compound; space group; system; functional; remark; result
ordered Sn0.25Si0.75C; No. 156; antimony-on-silicon substitution (SbSi) (site 2 of 3), 1 in 12; DFT-LDA; doubtful: it includes the strain energy of another functional's geometry; substitution energy 4.2 eV
GeTe; Pnma; (001) surface, 6.4 Å film; DFT-LDA; doubtful: it includes the strain energy of another functional's geometry; surface energy 0.6 J/m2
In3Al2P3As2; R3m; -; r2SCAN+D4; -; effective mass of electrons 0.11 m0
Sn2GeSe6; No. 162; -; PET-OMAD-S+D3(BJ) (machine-learned potential); doubtful: it relaxed to a cell whose proportions differ from the given one's by over 8%; ΔE_f -0.3 eV atom⁻¹